Compound; Symmetry; Case; Method; Remark; Result; experiment
Na₂BaSrBi₂; P-4m2, no. 115; -; DFT (PBEsol); -; calculated bandgap energy 0.60 eV; -
γ′-Ni₃Al; -; +1.2% biaxial strain in the (110) plane; DFT (PBEsol); -; calculated bandgap energy 0.00 eV; unstrained Ni3Al (Cu3Au type, Pm-3m): band gap = 0 eV (a metal, no gap)
Ag2CdSiTe4; I-42m; -; r2SCAN meta-GGA; -; volume 31.6 A^3/atom; -
YScIn₂N₄; R3m, no. 160; -; PET-OMat-S (machine-learned potential); without LO-TO splitting; highest phonon wavenumber at q = 0 (without LO–TO splitting) 580 cm^-1; -